First-principles data

Cd2Zn4(NH2)3F9 (space group Pmn2_1) by hybrid DFT (HSE06) => net magnetization 0.00 μ_B/atom
Sr2GeAs4 (space group I-42d) by DFT (r2SCAN) => net magnetization 0.00 μ_B/atom